First-principles data

r²SCAN ΔSCF gives an In atom (with a share of the trapped electrons; neighbours O at 2.19 and 2.36 Å; nearest metal Zn at 3.13 Å; 3.46 Å from the defect) at interstitial H (charge -1; as a hydroxyl; nearest metals Zn at 2.4 Å, Ga at 2.7 Å, In at 2.8 Å, In at 2.9 Å and Zn at 3.3 Å) in InGaZnO$_4$ in the amorphous state (remark: not checked against measurements; a learned potential made the glass; metals trap two of the electrons, and in HSE06 such forms are almost never as stable as charge +1; includes a lasting rearrangement of the glass; without the cell's charged background, about 0.2 eV higher per unit of positive charge) an In 3d BE shift vs. mean In BE of the defect-free film of -0.28 eV.